Computed values

crystal & symmetry & system & functional & remark & result \\
\hline
HfNbVSi6 & P2 & - & PBE & - & mean distance from the Hf site to its 10 nearest neighbours 2.728 Å \\
Ge2ZrSiO6 & P4/mmm & on the lattice of Ge2ZrTiO6 & r2SCAN & doubtful & hole mass (harmonic mean over directions) 1.605 m_e \\